Task: estimate the transition-state theory on optB88-vdW//r²SCAN+rVV10 result for the reaction MoCl5 → MoCl4* + Cl* at a full inhibitor layer of tris(dimethylamino)(methyl)silane (bound by SiMe(NMe2)3 → SiC5H15N2* + C2H6N*; 1.3 per nm²), less one molecule per cell, on bare W(110) surface (1.48 nm² cell, gas at 10 Pa) (remark: not checked against measurements; with estimated vibrations).
Answer: Arrhenius activation energy of the reaction from the adsorbed state (400 °C) 0.60 eV, log10 of the rate constant of the reaction from the adsorbed state in s⁻¹ (400 °C) 8.7 and log10 of the forward rate per site in s⁻¹, ignoring the reverse reaction (400 °C) 4.1

Q: What does transition-state theory on r²SCAN+rVV10 give for the reaction OH* + Hacac → acac* + H2O (Hacac = acetylacetone (enol)) on disordered RuO2 layer on Ru(0001), with 3.8 OH per nm² (a model of ruthenium's native oxide) (1.57 nm² cell, gas at 10 Pa) (remark: this method missed its lab check on sticking probabilities; an unconfirmed saddle; one patch of a glass that a learned potential made; with estimated vibrations)?
A: The Arrhenius activation energy of the reaction from the adsorbed state (250 °C) is 0.77 eV, the log10 of the prefactor of the reaction from the adsorbed state in s⁻¹ (250 °C) is 13.0, the log10 of the rate constant of the reaction from the adsorbed state in s⁻¹ (250 °C) is 5.6, the log10 of the reverse rate constant in s⁻¹ (250 °C) is 12.5 and the log10 of the reaction probability per collision (250 °C) is -0.8.

Task: estimate the transition-state theory on r²SCAN+rVV10 result for the reaction O-H* + MoCl5 → O-MoCl4* + HCl at a full inhibitor layer of (dimethylamino)trimethylsilane (bound by SiMe3(NMe2) + H* → SiC3H9* + C2H7N; 2.7 per nm²) on a-Al2O3 slab with 7.2 surface OH per nm² (1.11 nm² cell, gas at 10 Pa) (remark: not checked against measurements; one patch of a glass that a learned potential made; the slab has a lower form; with estimated vibrations).
Answer: Arrhenius activation energy of the reaction from the adsorbed state (400 °C) 1.06 eV, log10 of the prefactor of the reaction from the adsorbed state in s⁻¹ (400 °C) 11.7, log10 of the rate constant of the reaction from the adsorbed state in s⁻¹ (400 °C) 3.8, log10 of the reverse rate constant in s⁻¹ (400 °C) 12.1 and log10 of the reaction probability per collision (400 °C) -8.8

Q: What does transition-state theory on optB88-vdW//r²SCAN+rVV10 give for the reaction N-H* + MoO2(acac)2 → N-MoO2(acac)* + Hacac (MoO2(acac)2 = bis(acetylacetonato)dioxomolybdenum) at a full inhibitor layer of acetic acid (bound by AcOH + NH2* → C2H3O2* + NH3; 4.3 per nm²), less one molecule per cell, on amorphous Si3N4 surface with 4.3 NH2 nm⁻² and 4.3 NH nm⁻² (1.16 nm² cell, gas at 10 Pa) (remark: not checked against measurements; crowded by its periodic images; its edge-sharing tetrahedra may be unusually reactive; one patch of a glass that a learned potential made; the slab has a lower form; with estimated vibrations)?
A: The Arrhenius activation energy of the reaction from the adsorbed state (250 °C) is 1.42 eV and the log10 of the rate constant of the reaction from the adsorbed state in s⁻¹ (250 °C) is -3.0.

Task: estimate the transition-state theory on rev-vdW-DF2//r²SCAN+rVV10 result for the reaction Ru(EtCp)2 → C14H17Ru* + H* (by C-H scission; Ru(EtCp)2 = bis(ethylcyclopentadienyl)ruthenium) at a full inhibitor layer of CF3COOH (bound by CF3COOH → C2O2F3* + ½ H2; 6.3 per nm²), less one molecule per cell, on bare Ru(0001) (1.57 nm² cell, gas at 10 Pa) (remark: not checked against measurements; the inhibitors move aside, over an unknown barrier; with estimated vibrations).
Answer: Arrhenius activation energy of the reaction from the adsorbed state (250 °C) 1.94 eV, log10 of the rate constant of the reaction from the adsorbed state in s⁻¹ (250 °C) -5.9, log10 of the reverse rate constant in s⁻¹ (250 °C) 7.1 and log10 of the reaction probability per collision (250 °C) -17.1

Q: What does transition-state theory on HSE06-D3(BJ)//r²SCAN+rVV10 give for the reaction SiH3Me → SiH2Me* + H* (opening one of the surface's Si-O bonds; SiH3Me = methylsilane) on SiO2 (amorphous, dried, strained exposed Si, 1.4 free OH/nm²) (1.45 nm² cell, gas at 10 Pa) (remark: r2SCAN+rVV10 missed its lab check on sticking probabilities; one patch of a glass that a learned potential made; the slab has a lower form)?
A: The Arrhenius activation energy of the reaction from the adsorbed state (250 °C) is 0.31 eV, the log10 of the rate constant of the reaction from the adsorbed state in s⁻¹ (250 °C) is 7.8, the log10 of the reverse rate constant in s⁻¹ (250 °C) is -3.1 and the log10 of the forward rate per site in s⁻¹, ignoring the reverse reaction (250 °C) is 1.2.

Task: estimate the transition-state theory on optB88-vdW//r²SCAN+rVV10 result for the reaction O-H* + Hf(NMe2)4 → O-Hf(NMe2)3* + HNMe2 (Hf(NMe2)4 = tetrakis(dimethylamido)hafnium) at a full inhibitor layer of trimethoxy(propyl)silane (bound by Si(nPr)(OMe)3 + H* → SiC5H13O2* + CH4O; 2.0 per nm²) on amorphous WO3 slab with a surface OH density of 4.1 per nm², modeling the native oxide on tungsten (1.46 nm² cell, gas at 10 Pa) (remark: not checked against measurements; from a constrained structure, not a true saddle; its electronic state is in doubt; one patch of a glass that a learned potential made; with estimated vibrations).
Answer: Arrhenius activation energy of the reaction from the adsorbed state (250 °C) 0.94 eV and log10 of the rate constant of the reaction from the adsorbed state in s⁻¹ (250 °C) 4.4

Q: What does transition-state theory on r²SCAN+rVV10 give for the reaction Cl* + MoOCl4 → MoOCl5* (bound by one of its O in the place of that Cl) on chlorinated monoclinic HfO2(-111), with 2.3 terminal Cl and 6.9 bridging Cl per nm² (1.31 nm² cell, gas at 10 Pa) (remark: this method missed its lab check on sticking probabilities; includes the strain of a crowded layer)?
A: The Arrhenius activation energy of the reaction from the adsorbed state (250 °C) is 0.89 eV, the log10 of the prefactor of the reaction from the adsorbed state in s⁻¹ (250 °C) is 11.4, the log10 of the rate constant of the reaction from the adsorbed state in s⁻¹ (250 °C) is 2.8, the log10 of the reverse rate constant in s⁻¹ (250 °C) is 9.0 and the log10 of the forward rate per site in s⁻¹, ignoring the reverse reaction (250 °C) is -5.0.

Task: estimate the transition-state theory on optB88-vdW//r²SCAN+rVV10 result for the reaction B2H6 → B2H5* + H* on bare Si0.5Ge0.5(100) in the p(2×2) buckled-dimer reconstruction (1.22 nm² cell, gas at 10 Pa) (remark: r2SCAN+rVV10 missed its lab check on sticking probabilities; a lower path may exist; one random arrangement of the alloy; other bonds change too).
Answer: Arrhenius activation energy of the reaction from the adsorbed state (250 °C) 0.19 eV, log10 of the rate constant of the reaction from the adsorbed state in s⁻¹ (250 °C) 9.8, log10 of the reverse rate constant in s⁻¹ (250 °C) 2.9 and log10 of the forward rate per site in s⁻¹, ignoring the reverse reaction (250 °C) 2.2

Task: estimate the transition-state theory on r²SCAN+rVV10 result for the reaction HfCl4 → HfCl3* + Cl* at a full inhibitor layer of pyridine (bound by pyridine → C5H4N* + ½ H2; 4.5 per nm²), less one molecule per cell, on clean TiN(100) (1.78 nm² cell, gas at 10 Pa) (remark: not checked against measurements; an unconfirmed saddle; other bonds change too; with estimated vibrations).
Answer: Arrhenius activation energy of the reaction from the adsorbed state (250 °C) 0.98 eV, log10 of the prefactor of the reaction from the adsorbed state in s⁻¹ (250 °C) 13.1, log10 of the rate constant of the reaction from the adsorbed state in s⁻¹ (250 °C) 3.7, log10 of the reverse rate constant in s⁻¹ (250 °C) 5.2 and log10 of the forward rate per site in s⁻¹, ignoring the reverse reaction (250 °C) 0.7

Q: What does transition-state theory on r²SCAN+rVV10 give for the reaction Mo(PhEt)2 → C16H19Mo* + H* (by C-H scission; Mo(PhEt)2 = bis(ethylbenzene)molybdenum) at a full inhibitor layer of acetic acid (bound by AcOH → C2H3O* + O* + ½ H2; 3.9 per nm²), less one molecule per cell, on bare Mo(110) surface (1.54 nm² cell, gas at 10 Pa) (remark: not checked against measurements; an unconfirmed saddle; the adsorbed precursor is ionized, so this holds only at about one per cell; the inhibitors move aside, over an unknown barrier; with estimated vibrations)?
A: The Arrhenius activation energy of the reaction from the adsorbed state (250 °C) is 0.15 eV, the log10 of the prefactor of the reaction from the adsorbed state in s⁻¹ (250 °C) is 12.5 and the log10 of the rate constant of the reaction from the adsorbed state in s⁻¹ (250 °C) is 11.0.

Task: estimate the transition-state theory on r²SCAN+rVV10 result for the reaction Ru(EtCp)2 → C14H17Ru* + H* (by C-H scission; Ru(EtCp)2 = bis(ethylcyclopentadienyl)ruthenium) at a full inhibitor layer of acetylacetone (enol) (bound by Hacac → C5H7O2* + ½ H2; 2.7 per nm²) on bare Cu(111) (1.48 nm² cell, gas at 10 Pa) (remark: not checked against measurements; an unconfirmed saddle; the inhibitors move aside, over an unknown barrier; with estimated vibrations).
Answer: Arrhenius activation energy of the reaction from the adsorbed state (250 °C) 1.49 eV, log10 of the prefactor of the reaction from the adsorbed state in s⁻¹ (250 °C) 13.9, log10 of the rate constant of the reaction from the adsorbed state in s⁻¹ (250 °C) -0.5, log10 of the reverse rate constant in s⁻¹ (250 °C) 7.0 and log10 of the reaction probability per collision (250 °C) -12.9

Q: What does transition-state theory on r²SCAN+rVV10 give for the reaction O-H* + hexyne → O-(hexyne·H)* (hexyne = 3-hexyne) on wurtzite CoO(0001) with 5.7 bridging OH per nm² (a model of cobalt's native oxide) (1.40 nm² cell, gas at 10 Pa) (remark: this method missed its lab check on sticking probabilities; a lower path may exist)?
A: The Arrhenius activation energy of the reaction from the adsorbed state (250 °C) is 1.10 eV, the log10 of the prefactor of the reaction from the adsorbed state in s⁻¹ (250 °C) is 11.1, the log10 of the rate constant of the reaction from the adsorbed state in s⁻¹ (250 °C) is 0.5, the log10 of the reverse rate constant in s⁻¹ (250 °C) is -9.0 and the log10 of the reaction probability per collision (250 °C) is -9.9.

Q: What does transition-state theory on optB88-vdW//r²SCAN+rVV10 give for the reaction O-H* + Ti(NMe2)4 → O-Ti(NMe2)3* + HNMe2 (Ti(NMe2)4 = tetrakis(dimethylamido)titanium) at a full inhibitor layer of bis(dimethylamino)dimethylsilane (bound by SiMe2(NMe2)2 + H* → SiC4H12N* + C2H7N; 2.0 per nm²), less one molecule per cell, on a-TiO2 slab with 4.1 surface OH per nm² (1.46 nm² cell, gas at 10 Pa) (remark: not checked against measurements; an unconfirmed saddle; one patch of a glass that a learned potential made; with estimated vibrations)?
A: The Arrhenius activation energy of the reaction from the adsorbed state (250 °C) is 0.70 eV, the log10 of the rate constant of the reaction from the adsorbed state in s⁻¹ (250 °C) is 6.4, the log10 of the reverse rate constant in s⁻¹ (250 °C) is 3.1 and the log10 of the reaction probability per collision (250 °C) is -3.3.

Task: estimate the transition-state theory on HSE06-D3(BJ)//r²SCAN+rVV10 result for the reaction O-H* + Mo(C6H6)2 → O-Mo(C6H6)(C6H6·H)* on amorphous Ta2O5 with 4.7 OH per nm² (1.27 nm² cell, gas at 10 Pa) (remark: r2SCAN+rVV10 missed its lab check on sticking probabilities; a lower path may exist; one patch of a glass that a learned potential made; the slab has a lower form).
Answer: Arrhenius activation energy of the reaction from the adsorbed state (250 °C) 1.24 eV, log10 of the rate constant of the reaction from the adsorbed state in s⁻¹ (250 °C) -0.1 and log10 of the reverse rate constant in s⁻¹ (250 °C) 2.7